DFT results

[r²SCAN] η-Ta2N3 [Pnma]: total magnetic moment per atom = 0.0 μ_B/atom
[derived from AMSET without the carriers' screening of phonons (r2SCAN's bands fitted to HSE06's, with spin-orbit coupling), and from the phonons' Boltzmann equation (r2SCAN+rVV10)] AuAlGeTe4 [I-4], temperature: 300: peak p-type ZT at 600 K with the lattice thermal conductivity scaled from 300 K = 0.78
[r²SCAN] SiSeS [I212121]: total magnetic moment per atom = 0.0 μ_B/atom
[Boltzmann equation in PET-MAD, on a structure that the potential relaxed and DFT didn't] BaNiO3 [P63/mmc], temperature: 300, grain: 50: average lattice thermal conductivity at 300 K from the Boltzmann transport equation with a machine-learned potential = 17.88 W/m-K, phonon thermal conductivity in the direction of highest conductivity at 300 K from Boltzmann transport calculations with an ML potential = 46.64 W/m-K, κ_L along the lowest-κ direction at 300 K (MLIP, BTE) = 3.50 W/m-K, anisotropy factor κ_lat(max)/κ_lat(min) at T = 300 K from the BTE with MLIP force constants = 13.31, orientation-averaged phonon thermal conductivity at 300 K excluding phonon-isotope scattering (BTE with MLIP force constants) = 18.87 W/m-K, average phonon broadening relative to mode frequency at 300 K from the BTE with a machine-learning force field = 1.20 %